First-principles data

* Pb2SnBr6 (R-3m), at 2 GPa: r2SCAN+rVV10 (remark: without LO-TO splitting) ω_max(Γ) 173 1/cm
* MgTl2Se4 (R-3m): PET-OMAD-S+D3(BJ) (machine-learned potential) (remark: without LO-TO splitting) ω_max(Γ) 258 1/cm
* barium zincate (P3_121), uniaxial strain ∥ [1-100]: -3%: PET-MAD-S 1.6 (machine-learned potential) E(ε) − E(0) 3.832 meV atom⁻¹, uniaxial tensile stress (negative in compression) -2.543 GPa
* PbHg4Se4Te (I-4m2), keeping the CdHg4Se4Te lattice: DFT (r2SCAN) min. optical phonon freq. at Γ (imag. as negative) -30.40 1/cm
* NaTlTe2 (P-4m2): hybrid DFT (HSE06) E_f -0.48 eV per atom
* silicon carbide (P-6m2), uniaxial strain ∥ [11-20]: -0.5%: vdW-DF3-opt1 calculated band-gap energy 1.56 eV; vs observed: unstrained SiC (hexagonal, P63mc): band gap 3.26 eV
* Sn2SiC (P3m1): PET-MAD-S 1.6 (machine-learned potential) cell volume per atom 19.5 Å³/atom
* CaSc2Se4 (I422): HLE17 calculated band-gap energy 1.55 eV
* AuTaF6 (P42/mcm): DFT (r2SCAN) (remark: without LO-TO splitting) ω_max(Γ) 688 1/cm
* BaZnAg2Ga (I4mm): AM05 E_f -0.22 eV per atom
* Hf2SnSSe5 (Cm), uniaxial strain ∥ [010]: +1%: vdW-DF2 cell volume per atom 28.5 Å³/atom
* KNa3N4Cl2 (Cm): PET-MAD-S 1.6 (machine-learned potential) E_f -0.92 eV per atom
* Ti6ZnSn (Pm-3): DFT (PBEsol) (remark: without LO-TO splitting) ω_max(Γ) 322 1/cm
* KAgF2 (P6_3/mmc), -3% equibiaxial strain in (11-20): DFT (PBEsol) E(ε) − E(0) 5.455 meV atom⁻¹, mean in-plane stress (negative in compression) -1.806 GPa
* K2Li2SSe (P4mm): DFT (LDA) calculated E_g^dir 2.700 eV
* Ba2PdAgC (P4/mmm): MACE-MPA-0 (machine-learned potential) arithmetic mean of the Voigt and Reuss shear moduli 17.58 GPa, Young's modulus (Voigt–Reuss–Hill average) 46.12 GPa, elastic constant C11 70.12 GPa, elastic constant C12 10.05 GPa, elastic constant C13 21.53 GPa, elastic constant C33 148.0 GPa
* CaAg3Si2 (Cmmm): PET-OMAD-S (machine-learned potential) cell volume per atom 18.1 Å³/atom
* HgHBr (P1), on the lattice of HgHI: r2SCAN+D3(BJ) (remark: without LO-TO splitting) ω_max(Γ) 4391 1/cm
* YSc3S4 (Pm-3m): DFT (r2SCAN) electronic DOS in a window of about ±0.4 eV centered on the Fermi energy 0.492 states/eV per atom
* Ti2CAs (R-3m): DFT (LDA) in-plane ρ_0 × λ (⊥ c) 8.332 10⁻¹⁶ Ω m²
* MnRh2 (C2/m): BEEF-vdW (remark: not the ground state) electronic DOS in a window of about ±0.2 eV centered on the Fermi energy 1.299 states/eV per atom, spin polarization near the Fermi level 40.90 %, highest spin moment of any atom 3.318 μB
* YZrSb (P4/nmm): DFT (r2SCAN) (remark: without LO-TO splitting) ω_max(Γ) 234 1/cm
* potassium tribromide (R-3m): hybrid DFT (HSE06) calculated band-gap energy 3.22 eV
* Gd3ScO (Pm-3m): WC (remark: not the ground state) calculated band-gap energy 0.00 eV